Computed values

Within PBEsol, CoFe (Pm-3m) (in shear on (110) along [1-11], other stresses relaxed) (remark: not checked against measurements) is found to have an engineering shear strain at the peak stress of 16.2 %.

Within r2SCAN, tungsten carbide (WC) (P6̄m2) (WC prototype, fully relaxed shear in the (101̄1)[1̄21̄0] slip system) (remark: not checked against measurements) is found to have an engineering shear strain at the peak stress of 19.7 %.

platinum (Pt) (Fm3̄m) (pure shear stress on the (110) plane in the [11̄0] direction) was studied in r2SCAN (remark: not checked against measurements; a lower, probably false magnetic state was set aside; sensitive to the electronic smearing; in r2SCAN an instability sets in before the peak), where its engineering shear strain at the peak stress equals 21 %.

Within PBEsol, titanium aluminide (TiAl) (P4/mmm) (CuAu-type (L1₀), relaxed shear in the (111)[112̄] slip system) (remark: not checked against measurements; in r2SCAN an instability sets in before the peak) is found to have an engineering shear strain at the peak stress of 21 %.

iron (Fe) (Im3̄m) (pure shear stress on the (123) plane in the [1̄1̄1] direction) was studied in r2SCAN (remark: not checked against measurements; functionals differ widely for this metal), where its engineering shear strain at the peak stress equals 18.8 %.

ZrS2 (P-3m1) (1T polytype, in shear on (0001) along [2-1-10], other stresses relaxed) was studied in optB88-vdW (remark: not checked against measurements; the indices depend on the axes' setting, which may be turned 180° about c from the usual one), where its engineering shear strain at the peak stress equals 8.8 %.

gallium nitride (GaN) (F4̄3m) (pure shear stress on the (111) plane in the [11̄0] direction) was studied in RPBE (remark: not checked against measurements), where its engineering shear strain at the peak stress equals 37 %.

silicon nitride (Si₃N₄) (P31c) (α-Si₃N₄ prototype, [112̄0] shear on (0001), all other stresses held at zero) was studied in r2SCAN (remark: not checked against measurements; the indices depend on the axes' setting, which may be turned 180° about c from the usual one), where its engineering shear strain at the peak stress equals 35 %.

Within r2SCAN, GaSb (F-43m) (in shear on (001) along [110], other stresses relaxed) (remark: not checked against measurements) is found to have an engineering shear strain at the peak stress of 28 %.

niobium (Nb) (Im3̄m) (pure shear stress on the (110) plane in the [001] direction) was studied in RPBE (remark: not checked against measurements; in r2SCAN an instability sets in before the peak), where its engineering shear strain at the peak stress equals 38.5 %.

CoAl (Pm-3m) (in shear on (112) along [-1-11], other stresses relaxed) was studied in PBEsol (remark: not checked against measurements), where its engineering shear strain at the peak stress equals 38.5 %.

Cu (Fm-3m) (in shear on (111) along [1-10], other stresses relaxed) was studied in RPBE (remark: not checked against measurements), where its engineering shear strain at the peak stress equals 12.2 %.

Within PBEsol, germanium telluride (GeTe) (R3m) (polar rhombohedral phase, (112̄0)[1̄101] shear, remaining stresses relaxed) (remark: not checked against measurements) is found to have an engineering shear strain at the peak stress of 12.2 %.

zirconium nitride (ZrN) (Fm3̄m) (pure shear stress on the (111) plane in the [1̄1̄2] direction) was studied in PBEsol (remark: not checked against measurements; in r2SCAN an instability sets in before the peak), where its engineering shear strain at the peak stress equals 24.5 %.

Within RPBE, Ni (Fm-3m) (in shear on (001) along [110], other stresses relaxed) (remark: not checked against measurements; in PBEsol an instability sets in before the peak) is found to have an engineering shear strain at the peak stress of 22.9 %.

Within r2SCAN, Ti₂AlC (P6₃/mmc) (MAX phase, [11̄00] shear in the (0001) plane with the other five stress components relaxed) (remark: not checked against measurements) is found to have an engineering shear strain at the peak stress of 11.5 %.